Simulation summary

r²SCAN predicts that Hf5Al6C9 (No. 164) has a calculated bandgap energy of 0.0 eV. r²SCAN gives KNa5AlAs3 (P21/c) a calculated bandgap energy of 0.9 eV. an optimally tuned hybrid with spin-orbit coupling predicts that K3TaNb2(BO3)6 (P-1) has a calculated bandgap energy of 5.7 eV. r²SCAN predicts that Nb3O (R-3c) has a calculated bandgap energy of 0.0 eV. r²SCAN predicts that ScRu2Ge2 (No. 57) has a calculated bandgap energy of 0.0 eV. HSE06 gives cubic magnesium arsenide (No. 206) a calculated bandgap energy of 2.0 eV. Experimentally, it has a band gap of 2.6 eV (cubic). GGA-PBEsol predicts that ordered In0.5Ga0.5Pb (No. 129) has a calculated bandgap energy of 0.0 eV. r²SCAN predicts that ZnAlSiN3 (No. 8) has a calculated bandgap energy of 3.0 eV.